First-principles data

Crystal & Symmetry & System & Method & Remark & Result \\
\hline
V5Ta & P-62m & - & DFT (PBEsol) & - & density of states within about 0.2 eV of the Fermi level 1.589 states/eV per atom \\
CaIr2In7 & I4/mmm & - & PET-OMat-S (machine-learned potential) & - & elastic constant C44 22.18 GPa; Poisson's ratio (Hill average) 0.330; longitudinal speed of sound in a polycrystal 3.356 km/s; transverse speed of sound in a polycrystal 1.690 km/s; elastic Debye temperature 196.9 K \\
Sc5SiS4 & I4/m & - & HSE06 hybrid DFT & - & volume 18.1 Å³ per atom \\
OsO4 & I-42m & - & PET-OMat-S+D3(BJ) (machine-learned potential) & - & bulk modulus 11 GPa \\
Sc4BiSe3 & P2/c & - & DFT-LDA & - & density of states within about 0.4 eV of the Fermi level 0.582 states/eV per atom \\
CdAl2O4 & P21/m & - & SevenNet-l3i5+D3(BJ) (machine-learned potential) & - & shear modulus (Hill average) 54.01 GPa; Young's modulus (Hill average) 142.8 GPa; Poisson's ratio (Hill average) 0.322; longitudinal speed of sound in a polycrystal 6.277 km/s; transverse speed of sound in a polycrystal 3.213 km/s; elastic Debye temperature 490.2 K \\
SnZnSe2 & - & ultrathin sheet & r2SCAN meta-GGA & doubtful & ionization potential 5.51 eV \\
Al7N3Sb2As2 & P1 & - & r2SCAN meta-GGA & - & hole mass (harmonic mean over directions) 0.932 m_e; median energy of the optical transitions 4.326 eV \\
PdCu4Mg3Zn & Fmm2 & - & optB86b-vdW & - & density of states within about 0.2 eV of the Fermi level 0.312 states/eV per atom \\
Nb5Au & C2/m & - & DFT (PBEsol) & without LO-TO splitting & highest zone-center phonon frequency 233 cm⁻¹ \\
B7N4P3 & I-4m2 & uniaxial [100] strain of +1% & DFT (PBEsol) & - & hole mass (harmonic mean over directions) 0.305 m_e; energy relative to the unstrained cell 1.252 meV/atom; uniaxial stress, positive in tension 5.129 GPa \\
Ca4Zn2Al & R-3m & - & r²SCAN+SOC & - & calculated band gap 0.00 eV \\